DFT results

- tetragonal InGaAsP (P-4m2), under uniaxial strain of +1.5% in the [001] direction, other dimensions fixed: r2SCAN+D3(BJ)-ATM calculated smallest direct gap 0.782 eV
- monoclinic MgTlInCl4 (Cm): r²SCAN density 4.260 g/cm³, mean distance to the nearest neighbour 2.647 Å, lattice constant a 12.74 Å, lattice constant b 3.791 Å, lattice constant c 8.326 Å, β of the conventional cell 109.8 °